Calculated properties

Calculations on CaGeSr in Pnma with HSE06 hybrid DFT yield a theoretical direct gap E_g^dir of 0.86 eV.
With HSE06 hybrid DFT, we obtain for RbLiS in P4/nmm a theoretical direct gap E_g^dir of 3.89 eV, a ρ of 2.92 g/cc and a formation energy ΔE_cp relative to the most competing phases of -17 meV per atom.